Calculated properties

- Y3NiGa3Si2 (P-62m): DFT-LDA (remark: doubtful: it includes the strain energy of another functional's geometry) ΔEf -0.74 eV/atom
- MgBe2Te3 (#9), Ga-on-Be substitution (site 1 of 2), 1 out of 12: hybrid DFT (HSE06) computed maximum gap around the Fermi energy 1.578 eV, computed gap between the highest occupied and lowest unoccupied levels 0.493 eV, net spin magnetic moment per cell 1 Bohr magnetons, highest spin magnetic moment among all atomic sites 0.240 Bohr magnetons
- InSn (#187), (11-20) face, 14.6 Å thick film: PET-MAD-S 1.6 (machine-learned potential) (remark: doubtful: the cells may differ in a second way, such as a distortion that only some of them made, so their differences needn't come from the stated change) surface energy 0.34 J/m2
- Cd5Zn2Se3Te4 (#160), Sb-on-Se substitution (site 2 of 3), 1 out of 9: M06-SX (remark: doubtful) net spin magnetic moment per cell 0.000 Bohr magnetons, highest spin magnetic moment among all atomic sites 0.082 Bohr magnetons